SrCa2Br2F4 [#139] by DFT (r2SCAN) → volume 19 Å³ per atom